Calculated properties

LaInPb6 (space group Fm-3m)
functional: r2SCAN meta-GGA
volume per atom: 30.4 Å³ per atom

Ta3W12MoN24 (space group P-31m)
functional: r2SCAN meta-GGA
mass density: 11.94 g cm⁻³
E_hull (compound itself excluded from the hull): -7 meV per atom
cohesive energy (E_coh): 6.71 eV atom⁻¹
electronic DOS g(EF): 0.14 per eV per atom

Mn2Al3Si (space group C2)
functional: r2SCAN meta-GGA
volume per atom: 13.3 Å³ per atom

TlTeO4 (space group R-3m)
functional: r2SCAN+rVV10
volume per atom: 15.1 Å³ per atom